Calculated properties

Crystal, Case, Method, Remark, Result
corundum (Al2O3), "complex of Ge substituting for Al and Zr substituting for Al (Ge_Al–Zr_Al), charge +1, spin 1/2, about C3 symmetry, nucleus: Al with 6 O at 1.82 to 2.06 Å, 2.92 Å from the atom with the most spin, mean of 3 alike", PBEsol on HSE06 geometries, this charge is never the stable one; the isotropic part lacks core polarization, isotropic ²⁷Al hyperfine coupling a -3.99 MHz; axial ²⁷Al hyperfine coupling b (A∥ = a + 2b) 0.46 MHz
clean Ti(0001), "reaction CoCp(CO)2 → Co(C5H5)(CO)* + CO* (dissociative adsorption), 1.19 nm² slab cell", transition-state theory on r2SCAN+rVV10, "this method missed its lab check on barriers; may bind too weakly, as it quenches the slab's magnetism in r2SCAN+rVV10; r2SCAN+rVV10's magnetism here may be an artefact", "log10 of the rate constant of crossing the barrier in s⁻¹ (from the adsorbed state, 100 °C) 3.2; log10 of the rate constant of crossing the barrier in s⁻¹ (from the adsorbed state, 200 °C) 5.3; log10 of the rate constant of crossing the barrier in s⁻¹ (from the adsorbed state, 300 °C) 6.6; log10 of the rate constant of crossing the barrier in s⁻¹ (from the adsorbed state, 400 °C) 7.6"
amorphous In-Ga-Zn oxide (In:Ga:Zn = 2:3:1), "O atom (bonded to 1 In and 2 Ga at 1.84 to 2.10 Å) (the higher in coupling of 2 such), defect-free, quenched sample 4", HSE06 on r2SCAN geometries, such values missed their lab check; a learned potential made the glass, quadrupole coupling C_Q of ¹⁷O 4.79 MHz
amorphous Ga-Zn oxide (Ga:Zn = 1:1), "O atom (bonded to 2 Ga and 2 Zn; to 2 Ga and 1 Zn without the defect; 2.90 Å from the defect) at interstitial H (charge +1; as a hydroxyl; nearest metals Zn at 2.5 Å, Ga at 2.5 Å, Zn at 2.5 Å, Zn at 2.6 Å and Ga at 2.8 Å)", r2SCAN, such values missed their lab check; a learned potential made the glass; includes a lasting rearrangement of the glass, quadrupole coupling C_Q of ¹⁷O -2.63 MHz; field-gradient asymmetry η 0.62
SiO2 on (001) silicon, "Si dangling bond (backed by three Si, a model of the Pb1 centre) near the interface, 0.6 Å into the Si from interface 2, total charge 0, reaction: Si-H + H2S → Si-SH + H2", r2SCAN+rVV10, one path at one site in one model; not checked against measurements, energy of the transition state relative to the neutral passivated site alone and H2S in the gas 2.00 eV; energy of the final state relative to the neutral passivated site alone and H2S in the gas 0.14 eV
Cd1 Te1, Zn interstitial (Zn_i), DD-RSH-CAM, a lower state may be missing; a charge may not be stable; this method missed its lab check on levels, zero phonon line (hole capture at charge +1) 1.54 eV; relaxation energy (hole capture at charge +1) 0.31 eV; mean phonon energy (hole capture at charge +1) 16 meV; lower bound on the Huang Rhys factor (hole capture at charge +1) 19.5; classical barrier to nonradiative capture (hole capture at charge +1) 1.23 eV; emission peak if radiative (hole capture at charge +1) 1.23 eV
an In dangling bond (backed by two P and one O) with Si in place of the In near the interface of Al2O3 on In-terminated InP(001), "0.3 Å into the InP from interface 2, the lower cation-terminated (001) face of InP against Al2O3", HSE06, one site in one model; a metastable level; a nearby site is lower; a lower state of another sort isn't counted; this method missed its lab check, transition level above valence band of InP (0/-1) 1.28 eV
XeF2 on GaN(0001) with 75% of top Ga sites capped by OH and 25% by H2O, "coverage 0.95 per nm², reacted: split into Xe (unbound) and 2 × F (on Ga), 2 Xe-F bonds opened", r2SCAN+rVV10, "not checked against measurements; the slab has an unscreened polarization field; the surface is metastable, as it has a lower form; other products may be lower", reactive adsorption energy from the gas (negative if exothermic) -0.83 eV
amorphous In-Ga-Zn oxide (In:Ga:Zn = 1:2:1), "Zn atom (bonded to 4 O; 3.44 Å from the defect) at interstitial H (charge +1; as a hydroxyl; nearest metals Ga at 2.4 Å, Zn at 2.6 Å, Ga at 2.7 Å, Ga at 3.3 Å and In at 3.4 Å)", LAK on r2SCAN geometries, such values missed their lab check; a learned potential made the glass, quadrupole coupling C_Q of ⁶⁷Zn 44.7 MHz
O interstitial in amorphous In-Ga-Zn-O (In:Ga:Zn = 1:1:4), mean of the values at the individual sites, HISS + transition-state theory with r2SCAN prefactors, a learned potential made the glass; not checked against measurements; it may sooner change its charge at some sites; a lower hop is often missed, "log10 of the lowest-barrier hop's rate per second (charge -2, the spare oxide ion moves on, at 100 °C) 3.2; log10 of the lowest-barrier hop's rate per second (charge -2, the spare oxide ion moves on, at 250 °C) 6.0; log10 of the lowest-barrier hop's rate per second (charge -2, the spare oxide ion moves on, at 400 °C) 7.5"
amorphous Ga-Zn oxide (Ga:Zn = 2:1), "O atom (neighbours Ga at 1.92 Å (which has 4 O), Ga at 2.00 Å (4 O), Ga at 2.05 Å (5 O), Zn at 2.20 Å (4 O); 2.88 Å from the defect) at an O vacancy (charge +1; the missing O was bonded to 3 Ga; nearest metals Ga at 1.6 Å, Ga at 2.1 Å, Ga at 2.2 Å, Ga at 3.1 Å and Zn at 3.3 Å)", r2SCAN, not checked against measurements; a learned potential made the glass; this form is never the stable one in HSE06, isotropic ¹⁷O hyperfine coupling -31.2 MHz; principal ¹⁷O hyperfine value (smallest in size) -21.7 MHz; principal ¹⁷O hyperfine value (middle in size) -21.8 MHz; principal ¹⁷O hyperfine value (largest in size) -50.1 MHz
cyclo-C(CH3)CH2CH2CHCH adsorption structure on Rh(100), -, optB88-vdW//rev-vdW-DF2, the same calculation in rev-vdW-DF2 missed its lab check, formation energy (against CH4(g) and H2(g)) 3.80 eV